First-principles data

With r2SCAN + Boltzmann transport with a constant mean free path, we obtain for HfAu (space group P4/nmm, #129) (relaxed using the r2SCAN functional) (remark: not checked against measurements) an orbital MR (B ⊥ I, Bλ = 100 T nm, three-axis average) of 0.44 %, an orbital MR (B ⊥ I, Bλ = 1000 T nm, three-axis average) of 17 %, a longitudinal orbital magnetoresistance Δρ/ρ at Bℓ = 100 T nm, averaged over three axes of 0.26 % and a longitudinal orbital magnetoresistance Δρ/ρ at Bℓ = 1000 T nm, averaged over three axes of 7.2 %.
Calculations on Be on the Ga site complexed with an interstitial H atom in β-Ga2O3 (charge 0, at a 4-fold site of Ga, Cs symmetry, atom: the defect's H, with 1 O as neighbours) with r2SCAN yield a largest principal self-force constant with all other atoms frozen of 47.1 eV/Å², a second-largest eigenvalue of the single-atom Hessian (all other atoms frozen) of 3.00 eV/Å², a self-force constant along the softest principal axis with the rest of the lattice frozen of 1.37 eV/Å² and a harmonic ZPE(H) − ZPE(D) of 89 meV.
Calculations on a rutile cell of 8 TiO2 formula units in which 1 Al and 1 Ta occupy Ti sites (lowest-energy config. found, (110) film strained to match IrO2, s.g. Cm, ideal rutile axes a ≤ b) with r2SCAN+rVV10 (remark: not checked against measurements; for one orientation of the dopants; the cell is polar, so this may be a frozen ferroelectric's response; undoped rutile TiO2 comes out much too soft; includes local shifts around the defects) yield a formal-charge ionic polarization of 26.1 μC/cm².
With CCSD(T)//ωB97X-D3(BJ), we obtain for the gas-phase dissociative electron attachment e⁻ + ZnMe2(NH3) → ZnMe(NH3) + CH3⁻ (remark: not checked against measurements) a 0 K thermochemical threshold energy of 3.20 eV.
With ωB97X-D3(BJ), we obtain for gaseous WO(NMe2)2⁺ (doublet, cation of: bis(dimethylamido)oxotungsten) a vibrational zero-point energy of 4.612 eV.
Calculations on H2* on Al-terminated Al3Ta(110) with rev-vdW-DF2 (remark: this method missed its lab check) yield an adsorption energy, with more negative values meaning stronger binding of -0.06 eV.
Calculations on the second transition state in the aqueous cleavage of the Si-O bond of Si(OH)2(O⁻)-OSiH3 (a cluster model of SiO2 in an alkali) by water (3 further explicit waters, in pure water, associative path; at this point: Si-O breaks) with B3LYP-D4/C-PCM yield a Si–O(leaving group) distance of 2.218 Å and an abs(ν_imag) of 182 1/cm.
With r2SCAN+rVV10, we obtain for polar orthorhombic HfO2 (space group 29) with cation-site Al at 6.25% and compensating O vacancies on 1.56% of the O sublattice (epitaxially strained to the (001) plane of the polar phase at +2% biaxial strain, in its own lowest-energy orientation, single Hf30Al2O63 SQS) a Bader charge of Al (average) of 2.59 e, a Bader charge of Hf (average) of 2.73 e and a Bader charge of O (average) of -1.38 e.
Calculations on HfBr4 adsorbed on α-cristobalite SiO2(101) with 4.9 × 10¹⁴ single silanols per cm² (not dissociated, surface concentration 0.61E14 cm-2) with r2SCAN+rVV10 (remark: this method missed its lab check) yield an E_ad (negative values indicate attraction to the surface) of -1.11 eV.
With r2SCAN with a full core hole, we obtain for an O atom (neighbours Zn at 1.94 Å (which has 4 O), Zn at 1.96 Å (4 O), Zn at 1.99 Å (5 O), Zn at 2.32 Å (5 O)) in amorphous In-Zn-O with In:Zn = 1:3 (pristine, quenched model 4, 1 eV broadening, energies calibrated against the measured ZnO peak) (remark: not checked against measurements; a learned potential made the glass) a maximum cross-section σ_max of the 1st of 3 O K-edge absorption peaks of 1.10 Mb, a maximum cross-section σ_max of O K-edge absorption peak 2 of 3 of 0.64 Mb and a photoabsorption cross-section σ at the 3rd of 3 O K-edge peaks of 0.64 Mb.
Calculations on Ti(CH3CH(CH2)CH3)CpCl2 adsorbed on Al-terminated Al3Ti(110) with rev-vdW-DF2 yield a net charge of the adsorbed species by Bader analysis of -1.92 e, a work function change upon adsorption at one adsorbate per 1.87 nm² of -0.21 eV and an ω_max of the adsorbate (harmonic) of 3137 1/cm.
Calculations on the reaction Si-O + HCl → Si-Cl + H-O of one molecule with one Si-O bond in amorphous SiOC (9 at.% C, no H, modeled as Si42C10O64) (single site chosen for a low-energy transition state: bond length 1.65 Å, Si under attack with 3 O and 1 C neighbors, departing O with 2 Si neighbors and a bond angle of 92°) with rev-vdW-DF2 on r2SCAN+rVV10 geometries (remark: the same calculation in r2SCAN+rVV10 missed its lab check on reaction energies; the glass is a bond-switching model) yield an energy of the product minus that of the free molecule plus the empty glass of -0.32 eV.